coincidence interface of Ir(111) with O-terminated α-quartz SiO2(0001), matched at 13:4 surface cells, rotated by 13.9°, SiO2 strained by -0.4% and -0.4% by r2SCAN (remark: an idealized interface; the partner has distorted) => r_min(Ir–O) across the interface 1.94 Å, r_min(Ir–Si) across the interface 3.01 Å